DFT results

an O guest atom in an interstitial hole of the asymmetric 70° (10 -6 -4 1)/(8 -6 -2 -9) grain boundary of A3 (hcp) Ru (site no. 100 of 137 in order of increasing energy from a machine-learning potential, 0.99 solutes per nm²) was studied in r2SCAN + Landauer transport (remark: this method missed its lab check on pure metals' clean boundaries), where its RA_doped − RA_clean equals 0.067 fΩ m², its RA product equals 0.827 fΩ m², its ⟨R⟩ for electrons impinging from the (10 -6 -4 1) grain equals 53.8 %, its ⟨R⟩ for electrons impinging from the (8 -6 -2 -9) grain equals 59.4 % and its Landauer–Büttiker conductance per unit area equals 0.6848 ×10¹⁵ S/m².

Within LAK + Landauer transport, P substituting for Si at the (011) twin boundary in C54 TiSi2 (0.88 solute atoms per nm², with a the shortest axis and c the longest) (remark: the same calculation in r2SCAN missed its lab check on pure metals' clean boundaries; the solute hardly binds there; the solute's site lies off the boundary plane; may not be converged) is found to have a RA_doped − RA_clean of 0.023 fΩ m², a RA product of 0.837 fΩ m², a R̄ of 34.0 % and a Landauer–Büttiker conductance per unit area of 0.4062 ×10¹⁵ S/m².